Computed values

Compound  Symmetry  Theory  Average volume per atom [Å³/atom]
trigonal Pb$_{3}$Cd$_{5}$S$_{8}$  #156  PET-OMat-S (machine-learned potential)  29.5
monoclinic NiGe$_{2}$  #12  PET-OMat-S (machine-learned potential)  15.5